Simulation summary

Within optB88-vdW//rev-vdW-DF2, the reaction Ir(EtCp)(chd)* → Ir(cyclo[CH2CHCHCHCHCH])(EtCp)* + H* on Ir(111) precovered with 5.6 NH per nm² (1.61 nm² cell, chd: 1,3-cyclohexadiene) (remark: the same calculation in rev-vdW-DF2 missed its lab check on clean surfaces' barriers; counts from the reactant's rearranged layer; the search may have missed a lower arrangement of the layer; any barrier to entering the layer is left out) is found to have an apparent activation barrier, referenced to the gas-phase reactant of 0.12 eV. Within HISS, the gallium-vacancy pair (Ga_{Si}–Vac_{Si}) in 4H-SiC (hk configuration on Si sites, total magnetic moment 3 μ_B for q = -2 and 2 μ_B for q = -3) (remark: the spin is unsure; the pair isn't bound at some charges; such values missed their lab check) is found to have a reorganization energy in charge state -2, from the optimized geometry of charge state -3 of 0.40 eV, a Huang–Rhys factor in charge state -2, starting from the geometry of charge state -3 of 5.4, an effective harmonic phonon energy of the q = -2 potential energy curve in the -2/-3 configuration coordinate diagram of 67 meV, a reorganization energy in charge state -3, from the optimized geometry of charge state -2 of 0.41 eV, a Huang–Rhys factor in charge state -3, starting from the geometry of charge state -2 of 5.2 and an effective harmonic phonon energy of the q = -3 potential energy curve in the -2/-3 configuration coordinate diagram of 71 meV. gaseous Ta(OEt) (name: ethoxotantalum) was studied in binary-encounter-Bethe (BEB) theory on G0W0 levels//ωB97X-D3(BJ) (remark: not checked against measurements), where its total electron-impact ionization cross section Q_ion(8 eV) equals 1.15 Å², its total electron-impact ionization cross section Q_ion(10 eV) equals 2.76 Å², its total electron-impact ionization cross section Q_ion(12 eV) equals 4.06 Å², its total electron-impact ionization cross section Q_ion(15 eV) equals 5.97 Å², its total electron-impact ionization cross section Q_ion(20 eV) equals 8.89 Å² and its total electron-impact ionization cross section Q_ion(30 eV) equals 12.5 Å². a Zn monomer at a close-packed step on Mo(110) was studied in transition-state theory on RPBE with r2SCAN+rVV10's prefactor (remark: the same calculation in r2SCAN+rVV10 missed its lab check on barriers), where its ledge-diffusion hop rate per path along the step bottom at 25 °C equals 4.4e+07 s⁻¹, its ledge-diffusion hop rate per path along the step bottom at 100 °C equals 4e+08 s⁻¹, its ledge-diffusion hop rate per path along the step bottom at 250 °C equals 4.9e+09 s⁻¹ and its ledge-diffusion hop rate per path along the step bottom at 400 °C equals 2e+10 s⁻¹. The band of the bend of OH bonded to Si (the higher in wavenumber of 2 such; one mode per cell) at the reacting site after the step O-H* + Hf(OiPr)4 → O-Hf(OiPr)3* + iPrOH on α-cristobalite SiO2(101) with 4.9 single silanols per nm² (1.6 nm² cell) was studied in rev-vdW-DF2 (remark: not checked against measurements; the product may have lower forms), where its IR band intensity per simulation cell (electric field along the surface normal) equals 8.0 km/mol. The magnesium-manganese pair (Mg_{Ga}–Mn_{Ga}) in wurtzite GaN (P6_3mc) (charge -1, spin 2, about Cs symmetry, nucleus: Mg with 4 N at 2.03 to 2.09 Å, part of the defect, 3.13 Å from the atom with the most spin) was studied in r2SCAN on HSE06 geometries, where its N↑ − N↓ in the atom's Voronoi cell equals 0.002 electrons. An ordered monolayer of the carboxylic acid C12H24O2 (R-COOH → RCOO* + ½ H2, R = undecyl) on pristine Rh(111) (surface density 5.36 molecules per nm², 1 in each cell) was studied in rev-vdW-DF2 (remark: this kind of calculation missed its lab check; such tilts were far too large), where its chain tilt angle from the surface normal equals 3 deg. O2 on F-passivated α-Al2O3(0001) with 5.1 terminal and 5.1 bridging F per nm² (associative (non-dissociative) adsorption at 0.73 nm⁻²) was studied in HSE06-D3//r2SCAN+rVV10 (remark: not checked against measurements), where its adsorption energy, negative when adsorption is favourable equals -0.11 eV. Within ωB97M-V/SMD//B3LYP-D4, aqueous H2O2–HCl oxidation of the Ge–H bond of GeH(SiH3)2–H as a molecular model of SiGe (one-step oxidation by 1 molar preassociated etchant with 3 added explicit waters) (remark: this method missed its lab check) is found to have an electronic energy of the reactant complex relative to the isolated reactants of -17.7 kJ/mol, an electronic energy of the transition state relative to the separated reactants (Ge-O forms, H-O forms, Ge-H breaks and O-O breaks) of 88.9 kJ/mol and an E_elec(PC) rel. to isolated reactants of -416.0 kJ/mol. Within r2SCAN-D4/SMD//B3LYP-D4, the aqueous cleavage of the Si-O bond of Si(NH2)3-OSiH3 (a cluster model of silicon oxynitride) by HF2⁻ with NH4⁺ (3 further explicit waters, etchant at 1 mol/L, its parts already together, associative path) (remark: this method missed its lab check) is found to have a ΔG_RC relative to isolated reactants (T = 25 °C) of 10.4 kJ/mol, a ΔG of TS1 for Si-F bond formation at 25 °C with respect to the separate reactants of 14.8 kJ/mol, a free energy of intermediate 1 (adduct) at 25 °C with respect to the separated reactants of -42.5 kJ/mol, a ΔG(separated reactants → TS2) at 25 °C (H transfer) of -35.0 kJ/mol, a ΔG(IM2) relative to isolated reactants (adduct, T = 25 °C) of -32.3 kJ/mol and a TS3 free energy relative to the reactants at infinite separation (Si-O bond-forming step with H transfer, T = 25 °C) of 2.8 kJ/mol. gaseous Cu(C14H28N3OS)2 (C14H28N3OS has SMILES CC(C)N(C(=O)N=C([S-])N(C(C)C)C(C)C)C(C)C) (from the crystal with space group P-1, 1 formula unit per primitive cell) was studied in rev-vdW-DF2, where its lowest harmonic vibrational wavenumber equals 3 1/cm. Within HSE06, the hafnium-vacancy pair (Hf_{Al}–Vac_{O}) in rhombohedral LaAlO3 (ground-state configuration in each charge state) (remark: rough, as the host's stress is far from linear; not checked against measurements) is found to have a rate of change with pressure of E_T − E_V for the (0/-1) level of 5 meV/GPa and a rate of change with pressure of E_C − E_T for the (0/-1) level of -14 meV/GPa.